Computed values

Task: estimate the HSE06 hybrid DFT result for a Zn-on-Ga antisite paired with a Zn-on-Ga antisite (Zn_{Ga}–Zn_{Ga}) in monoclinic IGZO (P2/m) (Ga and Zn ordered in rows, charge 0, spin 1, about C2h symmetry, nucleus: In with 6 O at 2.16 to 2.21 Å, 3.27 Å from the atom with the most spin, mean of 2 alike).
Answer: ¹¹⁵In nuclear quadrupole coupling constant 180 MHz, ηQ 0.29, Voronoi spin population of the atom -0.002 electrons, atomic s spin population ρs (PAW sphere) -0.001 electrons and l = 1 component of the spin population in the atom's PAW sphere -0.001 electrons

Q: What does PBEsol on HSE06 geometries give for Ga at the In position paired with an In vacancy (Ga_{In}–V_{In}) in bixbyite indium oxide (charge 0, spin 1/2, on the In site with 6 O at a mean 2.19 Å and the In site with 6 O at a mean 2.19 Å, about C1 symmetry, nucleus: In with 6 O at 2.13 to 2.45 Å, 2.45 Å from the atom with the most spin)?
A: The ¹¹⁵In nuclear quadrupole coupling constant is 212 MHz and the Voronoi spin population of the atom is -0.001 electrons.